Simulation summary

Task: estimate the HSEsol result for monoclinic InAl$_4$As$_3$Sb$_2$(1 0 0) (space group C2) (t$_{film}$ = 14.1 Å).
Answer: valence band maximum below the vacuum level 5.39 eV

Q: What does DFT-HSE06 give for a (010) film of TiW2NbO8 (about 10 Å thick (on the ordered crystal's own axes), with S for the outermost O)?
A: The workfunction is 4.62 eV.

Task: estimate the PET-OMAD-S (machine-learned potential) result for Pb substituting for Sb in Sr2Pd4P3Sb (space group P-4m2) (1 in 4).
Answer: substitution energy E$_{sub}$ 0.68 eV

Q: What does DFT-PBEsol give for BaCuZn2 (space group R-3m)?
A: The c$_{13}$ is 19.50 GPa, the c$_{33}$ is 75.59 GPa, the c$_{44}$ is 5.89 GPa and the Poisson's ratio from the Hill-averaged bulk and shear moduli is 0.347.